[r2SCAN+U] barium iron rhenium oxide (Ba2FeReO6) (space group #139): resistivity × MFP, worst axis = 52.8 ×10⁻¹⁶ Ω m², current spin polarisation P = -100 %